First-principles data

| Crystal | Method | Remark | Result |
|---|---|---|---|
| ZrNi2Si2/Ge(110) | r²SCAN | - | interfacial energy 1.20 J/m² |
| Al0.6875In0.3125P/AlP0.75As0.25, pseudomorphic on GaAs(001) | HSE06+SOC | - | conduction-band edge of AlP0.75As0.25 above that of Al0.6875In0.3125P -0.199 eV; valence-band edge of Al0.6875In0.3125P above that of AlP0.75As0.25 -0.018 eV; calculated bandgap of Al0.6875In0.3125P 2.087 eV; calculated bandgap of AlP0.75As0.25 1.870 eV |
| Cr2AlC(10-10) on AlGaAs2(100) [zincblende (110)] | r2SCAN+rVV10 | - | shortest interatomic distance across the interface 2.45 Å; dipole-induced potential shift at the interface 0.15 eV |
| Ti2AlN/ZnO(0001) | r2SCAN with HSE06 band edges | this method failed its lab check | electron Schottky barrier -1.68 eV; hole Schottky barrier 4.18 eV |
| V5Si3(110) on GdVO4(100) | r2SCAN+rVV10 | this method failed a lab check: work of separation | work of separation per unit area 1.92 J/m² |
| Gd3BiO3(100) on orthorhombic BaTiO3(100) | r2SCAN+rVV10 | - | work of separation per unit area 1.75 J/m²; shortest interatomic distance across the interface 1.88 Å; dipole-induced potential shift at the interface -0.77 eV |
| tetragonal MoO2(101) on Zr3AlN(001) | r2SCAN+rVV10 | - | work of separation per unit area 3.41 J/m²; shortest interatomic distance across the interface 2.03 Å |
| AlB2-type YSi2(11-20) on cubic HfO2(111) | r2SCAN+rVV10 with HSE06 band edges | this method failed a lab check: a barrier's change between two metals on one substrate | electron Schottky barrier 1.29 eV; hole Schottky barrier 4.14 eV |